DFT results

1. gallium monoarsenide (GaAs), (S_As–Ga_As) defect complex, charge +1, spin 1, about Cs symmetry, nucleus: As with 4 Ga at 2.45 to 2.47 Å, 4.01 Å from the atom with the most spin, mean of 2 alike: DD-PBE0 on HSE06 geometries (remark: the ground state is unsure) arsenic-75 quadrupolar coupling constant CQ 16.7 MHz, net unpaired spin inside the atomic Voronoi polyhedron 0.063 electrons